Calculated properties

crystal & system & functional & remark & O 1s XPS binding energy shift (initial-state approximation) referenced to the mean of all O sites in the defect-free film [eV] & initial-state contribution to the O 1s binding energy shift, referenced to the same atom with no defect present [eV] \\
\hline
amorphous InGaZnO4 & O atom (bonded to 2 In and 1 Zn; 3.47 Å from the defect) at an O vacancy (charge +2; the missing O was bonded to 1 In, 1 Ga and 1 Zn; nearest metals In at 2.1 Å, Ga at 2.3 Å, Zn at 2.4 Å, In at 3.0 Å and In at 3.4 Å) & DFT-r2SCAN & not checked against measurements; a learned potential made the glass; without the cell's charged background, about 0.2 eV higher per unit of positive charge; with the core hole its sign may differ & -0.13 & 0.33 \\